DFT results

Calculations on TiZr₃SSe₇ (P3m1) (+1% biaxial strain in the (0001) plane) with HISS+SOC yield a computed band gap of 0.98 eV.
With HSEsol, we obtain for Au₂Cu (I4/mcm) a computed band gap of 0.00 eV.
With DFT (r2SCAN), we obtain for HgSnAs2 (I-42d) a computed band gap of 0.00 eV.
Calculations on Ba3S2Te (P-3m1) (on the lattice of Pb3S2Te) with hybrid DFT (HSE06) yield a computed band gap of 1.62 eV.